DFT results

compound; symmetry; theory; remark; result
Li4O3H3I; P21/m, monoclinic; r²SCAN; -; "energy above the hull (EAH) 0.0 meV per atom; atomization energy per atom 3.72 eV atom⁻¹; density 2.32 g cm⁻³; ΔEf with SOC -1.619 eV atom⁻¹"
6H-perovskite Os2Ba3LiO9; -; r²SCAN; -; "CIE 1976 lightness 61; redness (a*) -12; colour coordinate b* 17; chroma (C*ab) 20"
MoGd2Ra3O9; P-3m1, trigonal; r²SCAN; -; "electron density-of-states effective mass 2.3 mₑ; Nc at 300 K 8.5e+19 cm⁻³; energy separation to the next conduction band of the same spin 0.12 eV; absolute energy difference between the majority- and minority-spin conduction band edges 0.05 eV; hole effective mass mh* 1.4 mₑ; density of states effective mass of holes 1.4 mₑ"
HfSrP2; R-3m, rhombohedral; HSE; -; calculated SOC-corrected band gap 0.00 eV
BiGa2P; I-42d, tetragonal; r2SCAN+rVV10; -; "electron density-of-states effective mass 0.023 mₑ; Nc at 300 K 9e+16 cm⁻³; energy distance from the lowest conduction band to the next 0.74 eV; hole effective mass mh* 0.24 mₑ; density of states effective mass of holes 0.34 mₑ; hole effective density of states (Nv) at 300 K 5e+18 cm⁻³"
VSrNa2Cl6; R3, rhombohedral; r2SCAN+U+rVV10; -; electron effective mass m* 6.90 mₑ
SnNi5S; P4/mmm, tetragonal; r²SCAN; metallic, and in good metals electrons carry most of the heat; "K/μ 2.99; longitudinal sound velocity 5.50 km/s; shear-wave speed cs 2.65 km/s; Debye-averaged speed of sound 2.98 km/s; Debye characteristic temperature 385 K; κL,min 1.1 W m⁻¹ K⁻¹"
Pt2Mg5Sr; Immm, orthorhombic; r²SCAN; -; volume per atom 22.6 Å3/atom